Simulation summary

orthorhombic (Pca2_1) Hf0.5Zr0.5O2(001) ferroelectric capacitor with O-terminated IrO2(100) electrodes at zero bias, 8 cation planes thick, ordered alloy, rutile IrO2 strained to fit the film, abrupt single-domain model, polarization counted from cubic fluorite, with 1/2 O removed and 1/2 F added for each outermost cation at its top interface, polarized toward the top interface, at the interface that the polarization points toward by r²SCAN+rVV10 (remark: not checked against measurements; an electrode reconstructed; the film became distorted at an interface; the film reconstructed here) => density of atomic contacts across the interface between film-side Hf and electrode-side Ir 5.0 per nm², minimum distance between Hf in the film and Ir in the electrode 2.66 Å, average Hf(film)–Ir(electrode) contact distance 3.11 Å, density of atomic contacts across the interface between film-side Zr and electrode-side Ir 7.6 per nm², minimum distance between Zr in the film and Ir in the electrode 2.73 Å, average Zr(film)–Ir(electrode) contact distance 3.26 Å